DFT results

## Ta3Ge [I-4], face: (0 0 1)
DFT-r2SCAN results
A({001})/A_total from the Wulff construction: 2 %

## PrCoSi [P4/nmm], face: (0 0 1)
DFT-r2SCAN results
A({001})/A_total from the Wulff construction: 57 %

## FrRu2P2 [I4/mmm], face: (0 0 1)
DFT-r2SCAN results
A({001})/A_total from the Wulff construction: 59 %

## Ba3SiO5 (tribarium silicate) [I4/mcm], face: (0 0 1)
r2SCAN+rVV10 results
A({001})/A_total from the Wulff construction: 0.0 %

## NdSc4BiSb4 [I4/m], face: (0 0 1)
DFT-r2SCAN results
A({001})/A_total from the Wulff construction: 37 %

## Nd4Si2O7S3 [I41/amd]
DFT-r2SCAN results
A({001})/A_total from the Wulff construction: 15 %